Formula, Theory, Shortest Cl–Ir bond length between adsorbate and surface [Å], Longest C-Si bond length in the adsorbate [Å], Adsorbate Si–Cl bond length [Å]
SiCl(CH3)3 on the (111) surface of iridium, rev-vdW-DF2, 2.58, 1.87, 2.16